Computed values

Calculations on the (110) face of CoNiAl$_{2}$ in Pmm2 (film thickness 8.7 Å) with DFT-PBE yield a surface energy σ of 1.33 J/m2. With DFT-PBE, we obtain for Y$_{3}$NbO$_{7}$ in Cmcm an average volume per atom of 13.4 Å³ per atom. With DFT-PBE, we obtain for the (010) surface of Co2PAs in Pmn21 (10.4 Å film) (remark: doubtful: it includes the strain energy of another functional's geometry) a surface energy σ of 1.65 J/m2. With r²SCAN+rVV10, we obtain for a neutral $\mathrm{V_{Si}}$ center (next to 1 Ge, 4 Si and 5 W) in W$_{4}$Ge$_{3}$Si$_{5}$ in Amm2 (24-atom host supercell) an electronic DOS in a window of about ±0.4 eV centered on the Fermi energy of 0.318 states/eV per atom. Calculations on a $\mathrm{H_{F}}$ center in CrF$_{3}$ in R$\bar{3}$c (1/24 substitution) with mBJ yield a calculated widest DOS gap near the Fermi level E$_{F}$ of 3.388 eV and a calculated energy separation between the highest filled and lowest empty states of 3.388 eV. With DFT-PBEsol, we obtain for Ge2ScBiSeTe4 in Cm (remark: doubtful: the cell and its end members may not have kept one structure) a ΔE$_{mix}$ vs. Cm Ge$_{2}$Bi$_{2}$SeTe$_{4}$ and Cm Ge$_{2}$Sc$_{2}$SeTe$_{4}$ of 13.55 meV/atom. Calculations on Ge$_{5}$Si in P3m1 with RPBE (remark: doubtful: the gap is so narrow that the bands may be crossed or inverted) yield a calculated bandgap of 0.14 eV. When Bi (phase not stated) is measured, the mean surface energy is 0.5 J/m² (513 K). With DFT (LDA), we obtain for the (0001) surface of rhombohedral Bi in R-3m (11.6 Å film) (remark: doubtful: it includes the strain energy of another functional's geometry) a surface energy σ of 0.32 J/m2. Calculations on the (001) face of B20 PtAl in P2$_{1}$3 (film thickness 9.7 Å) with PET-OMat-S (machine-learned potential) yield a surface energy σ of 1.38 J/m2. With DFT-PBEsol, we obtain for the (101) face of tetrataenite (NiFe) (film thickness 12.1 Å) a net magnetization of 1.63 μ_B/atom. Calculations on GeSi$_{2}$C$_{2}$Sn in I$\bar{4}$m2 with DFT-r2SCAN yield an average volume per atom of 15.4 Å³ per atom. With DFT-PBE, we obtain for the (110) face of Ti$_{2}$NbN$_{3}$ in I4/mmm (film thickness 8.6 Å) a WF of 2.88 eV.